DFT (r2SCAN) run on Ca2 Ga1 N3 Sn1 [Pnma] finished: density = 4.96 g/cm³, energy above the convex hull of competing phases = 43 meV atom⁻¹, cohesive energy = 4.25 eV/atom
DFT (r2SCAN) run on Hf1 La1 O1 [P21/m] finished: density = 7.42 g/cm³, energy above the convex hull of competing phases = 397 meV atom⁻¹, cohesive energy = 6.03 eV/atom, total DOS at the Fermi energy = 0.47 per eV per atom
r2SCAN+U+rVV10 run on VSiF7 [Immm] finished: density = 2.56 g/cm³, energy above the convex hull of competing phases = 189 meV atom⁻¹
DFT (PBEsol) run on Ca2 Co1 N2 Ni1 [P42/mnm] finished: density = 4.38 g/cm³, energy above the convex hull of competing phases = -6 meV atom⁻¹, total DOS at the Fermi energy = 0.51 per eV per atom
r2SCAN+rVV10 run on Nb4P3N [P63/mmc] finished: density = 6.82 g/cm³, energy above the convex hull of competing phases = 89 meV atom⁻¹, cohesive energy = 6.42 eV/atom, total DOS at the Fermi energy = 0.26 per eV per atom
DFT (r2SCAN) run on GeIr2O5 [Cc] finished: density = 10.48 g/cm³, energy above the convex hull of competing phases = 82 meV atom⁻¹, cohesive energy = 5.17 eV/atom, total DOS at the Fermi energy = 0.33 per eV per atom
r2SCAN+rVV10 run on N2 O7 W1 [P21] finished: density = 4.41 g/cm³, energy above the convex hull of competing phases = 94 meV atom⁻¹, cohesive energy = 4.77 eV/atom
r2SCAN+rVV10 run on As1 S3 Sc1 [P-1], no spin finished: density = 3.11 g/cm³, cohesive energy = 4.38 eV/atom